Computed values

Within PET-OMAD-S (machine-learned potential), Ga3Al2As4Sb (Imm2, #44) is found to have an atomic volume of 23.9 Å³/atom.